Compound; Symmetry; System; Method; Remark; Result
ruthenium; P6_3/mmc; atomic carbon adsorbed on the (0001) surface, unreconstructed, with the A step (close-packed, with a square microfacet), on the vicinal (01-19) surface with terraces 10.5 Å wide on average, between A and B steps in turn, one C per 8.1 Å of step, with C at the step, bonded to 2 Ru of the step's edge and 2 Ru of the step's foot; DFT (PBEsol); -; "Δz above the unrelaxed step-edge atoms -0.64 angstrom; signed horizontal distance from the ideal, unrelaxed step edge (downhill positive) 1.17 angstrom; nearest C–Ru separation 2.00 angstrom"
ZrF4(-111) in the β phase; -; ligand transfer F* + HCl → Cl* + HF, which hands Cl to a top Zr atom (originally bonded to 6 F), 1.80 nm² cell; r²SCAN+rVV10; this method missed its lab check on barriers; "activation energy E_a, referenced to the adsorbed state 0.53 eV; TS energy relative to separated reactants 0.12 eV; reverse activation energy from the adsorbed products 0.10 eV; overall energy barrier, desorption included (largest energy rise from any state to any later state) 0.68 eV"
N on O's site in amorphous Ga2O3; -; at an O site originally bonded to Ga at 1.86 Å, Ga at 1.86 Å, Ga at 1.91 Å; hybrid DFT (HSE06); "a learned potential made the glass; not checked against measurements, and a related check on crystals missed; the RPA puts such levels lower in energy; one site in one model; includes a lasting rearrangement of the glass"; transition level ε(+/-) measured down from the CBM 1.18 eV
clean TiN(100); -; "reaction [C2H5O]* + Ru(PhEt)(Et-chd) → [C2H5O]Ru(PhEt)* + Et-chd (Ru(PhEt)(Et-chd) = (1-ethyl-1,4-cyclohexadiene)(ethylbenzene)ruthenium) at a full inhibitor layer of ethanol (bound by EtOH → C2H5O* + ½ H2; 6.7 per nm²), 1.78 nm² cell, gas at 10 Pa"; transition-state theory on rev-vdW-DF2//r²SCAN+rVV10; "not checked against measurements; from a constrained structure, not a true saddle; its electronic state is in doubt; with estimated vibrations"; "Arrhenius activation energy for reaction from the adsorbed state (250 °C) 6.09 eV; log10 of the rate constant from the adsorbed state in s⁻¹ at 250 °C -44.8"
zirconium trialuminide; I4/mmm; ruthenium on the aluminum site (Ru(Al)), the 4c Al site, D023 structure; RPBE + defect scattering theory; not checked against measurements; orientationally averaged specific residual resistivity (dilute limit) 49.2 μΩ cm per at.%
a-InGaZnO4 (cooling rate 3 K/ps); -; "In atom (with a share of the trapped electrons; neighbours O at 2.11, 2.21 and 2.39 Å; nearest metal Ga at 2.97 Å; 1.5 Å from the defect) at an O vacancy (charge 0; the missing O was bonded to 1 In, 1 Ga and 2 Zn; nearest metals In at 1.5 Å, Ga at 1.8 Å, Zn at 2.2 Å, Zn at 2.7 Å and Ga at 3.5 Å)"; DFT (r2SCAN); "not checked against measurements; a learned potential made the glass; includes a lasting rearrangement of the glass; with the core hole its sign may differ"; "In 1s binding energy shift in the initial-state approximation, relative to the In mean in the pristine film 0.35 eV; ΔE_B(In 1s, initial state) with respect to the same site in the defect-free cell 0.45 eV"
Ti2InC; P63/mmc; -; r²SCAN + Boltzmann transport; this method missed its lab check; "ρ_a(373 K), phonon-limited 11.6 μΩ·cm; ρ_c(373 K), phonon-limited 56.6 μΩ·cm; ρ_ph,avg at 373 K (average over directions) 15.8 μΩ·cm"
m-hafnia; -; nickel interstitial defect (Ni(i)), charge +1, spin 1/2, about Ci symmetry, nucleus: Hf with 7 O at 2.08 to 2.24 Å and 1 Ni at 2.48 Å, 2.48 Å from the atom with the most spin, mean of 2 alike; PBEsol on HSE06 geometries; -; Voronoi atomic spin population ρ -0.011 electrons
WOCl3 adsorbed on the W(110) surface; -; -; detailed balance with unit sticking on r²SCAN+rVV10//rev-vdW-DF2; the same calculation in rev-vdW-DF2 missed its lab check on binding energies; "log10 k_des (s⁻¹) at 200 °C -37.8; log10 k_des (s⁻¹) at 300 °C -27.9; log10 k_des (s⁻¹) at 400 °C -20.9"
AlCu(111) surface; C2/m; outer planes as cut: Al2/Cu2/Al2/Cu at depths of 0.0/0.4/0.7/1.5 Å, axes: 12.1 × 4.1 × 6.9 Å; RPBE//rev-vdW-DF2; not checked against measurements; surface energy σ (at mid-range chemical potentials) 1.21 J m-2
gaseous GeMeBr2; -; name: dibromo(methyl)germanium; CCSD(T)//ωB97X-D3(BJ); not checked against measurements; "first vertical ionization energy 8.47 eV; ionization energy (adiabatic) 7.46 eV; E(neutral) − E(anion) with both at the neutral equilibrium geometry 2.19 eV; adiabatic electron affinity 3.03 eV; E(neutral) − E(anion) at the anion's equilibrium geometry 3.63 eV"
gas-phase silylation reaction PtCl2(CO)2 + SiH4 → Pt(SiH3)Cl(CO)2 + HCl; -; -; ωB97M-V//ωB97X-D3(BJ); not checked against measurements; "heat of reaction ΔH at 298 K -28.4 kJ mol⁻¹; ΔG_rxn (100 °C, 1 bar) -33.8 kJ mol⁻¹; ΔG_rxn (200 °C, 1 bar) -35.2 kJ mol⁻¹; ΔG_rxn (300 °C, 1 bar) -36.7 kJ mol⁻¹; ΔG_rxn (400 °C, 1 bar) -38.3 kJ mol⁻¹"
heavily doped Si (Fd-3m) with Bi substituting for 1.85% of the host atoms (9.2×10²⁰ cm⁻³); -; periodic array of neutral dopants, at the undoped r2SCAN lattice, site symmetry -43m; DFT (r2SCAN); not checked against measurements; "average distance from Bi to its nearest neighbors 2.609 angstrom; magnitude of the Bi off-centring from the lattice site 0.00 angstrom; mean NN distance d_NN of the replaced atom (undoped host) 2.357 angstrom"
bare RuAl(110); -; "surface Ru atom (bonded to 6 Al and 4 Ru, and to S of the adsorbate; 0.1 Å above the adsorbate-free surface's top heavy atom; one of 2 alike) beside intact adsorbed EtSH, coverage 1.00 per nm²"; r²SCAN ΔSCF on r²SCAN+rVV10 geometries; "its lab check passed, but had no case like this; its calibration, in a metal, may not carry over; at best metastable, as a reacted form is lower"; Ru 3d5/2 binding energy (referenced to the Fermi level, calibrated to one measured line) 278.89 eV
gaseous Te(SH); -; name: (sulfanyl)tellurium; PBE0-D3(BJ)//ωB97X-D3(BJ); not checked against measurements; "first vertical ionization energy 8.52 eV; E(neutral) − E(anion) with both at the neutral equilibrium geometry 1.81 eV; adiabatic electron affinity 1.95 eV; E(neutral) − E(anion) at the anion's equilibrium geometry 1.98 eV"
AlN(0001) with Al on-top site coverages θ(NH2) = 0.75 and θ(NH3) = 0.25; -; "band of the N-H stretch of hydrogen-bonded NH3 bonded to Al (the lower in wavenumber of 2 such; 3 modes per cell), 1.0 nm² cell"; r²SCAN+rVV10; "not checked against measurements; the slab has an unscreened polarization field"; per-cell infrared absorption intensity for light polarized normal to the surface 1.2 km/mol
polar Pca2₁ phase of HfO2 with 12.5 cat.% Tm and compensating vacancies on 3.12% of O sites; -; stress-free, one quasi-random Hf28Tm4O62 cell; r²SCAN+rVV10; -; "mean static dielectric constant at fixed strain 21.9; ε_aa(0) at fixed strain, a being the long axis 18.9; b-axis static k value at fixed strain 21.9; κ along the polar axis c (static, fixed strain) 24.8"
Zn in place of one Al atom 2.2 Å below the Al/Rh-terminated RhAl(110) surface; -; -; RPBE on rescaled rev-vdW-DF2 geometries; the same calculation in rev-vdW-DF2 missed its lab check on pure metals; "Zn_Al defect formation energy with chemical potentials from solid Zn and solid Al 1.24 eV; energy of segregation from the corresponding site 4.3 Å deep to this site (negative if favorable) 0.15 eV"
Cu3Sn; P63/mmc; -; r²SCAN+SOC + Boltzmann transport; the same calculation in r2SCAN missed its lab check; "ρ_a(673 K), phonon-limited 18.1 μΩ·cm; ρ_c(673 K), phonon-limited 15.1 μΩ·cm; ρ_ph,avg at 673 K (average over directions) 17.0 μΩ·cm"
polar Pca2₁ phase of HfO2 with 3.12 cat.% La and 3.12 cat.% Nb; -; stress-free, one quasi-random Hf30LaNbO64 cell; r²SCAN+rVV10; -; "mean Bader charge on La atoms 2.15 e; mean Bader charge on Hf atoms 2.73 e; mean Bader charge on Nb atoms 2.88 e; mean Bader charge on O atoms -1.36 e"
amorphous 2:1:1 indium-gallium-zinc oxide; -; "Zn atom (bonded to 4 O; 3.66 Å from the defect) at an O vacancy holding two H (charge +2; as one H on metal and a hydroxyl; the missing O was bonded to 1 In, 1 Ga and 2 Zn; nearest metals In at 1.8 Å, Zn at 2.0 Å, Zn at 2.2 Å, Ga at 2.4 Å and Zn at 3.6 Å)"; LAK on r²SCAN geometries; "such values missed their lab check; a learned potential made the glass; the sign means little, as η is near 1"; ⁶⁷Zn NMR quadrupolar coupling parameter C_Q 15.4 MHz
a-Al2O3 (7.2 OH/nm²); -; "reaction O-[C4H12NSi]* + Mo(NtBu)2(NMe2)2 → O-Mo(NtBu)2(NMe2)* + [C4H12NSi]NMe2 (Mo(NtBu)2(NMe2)2 = bis(tert-butylimido)bis(dimethylamido)molybdenum) at a full inhibitor layer of bis(dimethylamino)dimethylsilane (bound by SiMe2(NMe2)2 + H* → SiC4H12N* + C2H7N; 1.8 per nm²), less one molecule per cell,, 1.11 nm² cell"; ωB97M-V//r²SCAN+rVV10; "not checked against measurements; one patch of a glass that a learned potential made; other bonds change too; the slab has a lower form"; "E(adsorbed products) − E(separated reactants) -0.20 eV; E(separated products) − E(separated reactants) 0.21 eV"
breaking of the Si–H bond in SiHF2-H by aqueous HF2⁻; -; 3 further explicit waters, etchant at 1 mol/L, associative path; LC-ωPBE-D3(BJ)/SMD//B3LYP-D4; this method missed its lab check; "ΔG‡ at 25 °C (maximum rise in G from the reactants or any prior minimum) 42.5 kJ mol⁻¹; base-10 logarithm of the per-bond Eyring rate in s⁻¹ at 25 °C and an etchant concentration of 1 mol L⁻¹ 5.3"
platinum dialuminide; Fm-3m; one F atom captured by the Al monovacancy, F next to 2 Al, one Pt atom moved from its own site to a site of Al; PBEsol on rescaled r²SCAN geometries; "not checked against measurements; a lower, broken-up form of the interstitial isn't counted"; "E_b of interstitial F to the vacancy (no ZPE, E_b > 0 for attraction) 1.16 eV; F–vacancy binding energy (relative to interstitial F, positive for attraction, with r2SCAN ZPE correction) 1.17 eV"
α-cristobalite SiO2(101) with 4.9 single silanols per nm²; -; "Hf atom (in C9H24HfN3O3; bonded to 3 N, and to 2 O of the surface) of the adsorbed product of the step O-Hf(NEtMe)3* + O3 → O-Hf(NEtMe)2(NMeCHMe-OOOH)* (earlier: Hf(NEtMe)4 binds at O-H and loses NEtMe as HNEtMe), coverage 0.61 per nm²"; r²SCAN ΔSCF on r²SCAN+rVV10 geometries; "not checked against measurements; the product may have lower forms; less sure for a transition metal in a compound"; "Hf 4f7/2 binding energy shift relative to Hf bonded to 4 N in gas-phase Hf(NEtMe)4 0.83 eV; initial-state part of the Hf 4f7/2 shift (relative to Hf bonded to 4 N in gaseous Hf(NEtMe)4) 1.26 eV; final-state (screening) part of the Hf 4f7/2 shift (relative to Hf bonded to 4 N in gaseous Hf(NEtMe)4) -0.43 eV"
NiAs-type platinum monobismuthide; -; -; PBEsol + Boltzmann transport; the same calculation in r2SCAN missed its lab check; "ρ_a(295 K), phonon-limited 9.59 μΩ·cm; ρ_c(295 K), phonon-limited 14.4 μΩ·cm; ρ_ph,avg at 295 K (average over directions) 10.8 μΩ·cm"
W(CH3)6_ads → W(CH2)(CH3)5_ads + H_ads on silicon-terminated tetragonal WSi2(112); -; -; r²SCAN+rVV10//rev-vdW-DF2; "the same calculation in rev-vdW-DF2 missed its lab check; only an estimate, as no saddle converged"; "reaction barrier measured from the adsorbed reactant 0.63 eV; transition-state energy referenced to the vapor-phase reactant 0.03 eV"
vacancy-compensated antipolar Pbca-Hf0.5Zr0.5O2 (3.12 cation% Gd, 3.12 cation% Sc, 1.56% of O sites vacant); -; stress-free, one quasi-random Hf15Zr15GdScO63 cell; DFT (LDA); "not checked against measurements; 4f levels left out"; calculated E_gap (counting any defect levels) 3.48 eV
silicon; -; scandium interstitial defect (Sc(i)), in its lowest form at each charge; hybrid DFT (HSE06); -; "E_f(strained) − E_f(unstrained) for q = +2 at E_F = E_VBM, hydrostatic ΔV/V_0 = -1.5% 150 meV; E_f(strained) − E_f(unstrained) for q = +2 at E_F = E_VBM, hydrostatic ΔV/V_0 = +1.5% -144 meV; formation energy relative to the unstrained crystal at -2% biaxial strain in the (001) plane, most stable orientation, defect charge +2, Fermi energy at the valence band edge 410 meV; formation energy relative to the unstrained crystal at +2% biaxial strain in the (001) plane, most stable orientation, defect charge +2, Fermi energy at the valence band edge 51 meV; ΔE_form (-1% strain, uniaxial stress ∥ [110], q = +2, E_F at VBM, most stable orientation) 200 meV; ΔE_form (+1% strain, uniaxial stress ∥ [110], q = +2, E_F at VBM, most stable orientation) 16 meV"
Ru interstitial in a-La2O3; -; charge -1, Fermi level at mid-gap, mean over cells' lowest sites; r²SCAN+rVV10 on r²SCAN geometries; "not checked against measurements; a learned potential made the glass; charge or spin leaves the guest in some cells; the glass settled further in some cells"; "solution energy referenced to bulk Ru 3.31 eV; dissolution energy with respect to a free Ru atom -3.36 eV"
gas-phase DEA reaction WClBr4 + e⁻ → WBr4 + Cl⁻; -; -; PBE0-D3(BJ)//ωB97X-D3(BJ); not checked against measurements; thermodynamic threshold (T = 0 K) -0.82 eV
CHCHCCCHCHC adsorbed on the Ir(211) surface; -; -; RPBE//rev-vdW-DF2; the same calculation in rev-vdW-DF2 missed its lab check; formation energy relative to CH4(g) and H2(g) 9.14 eV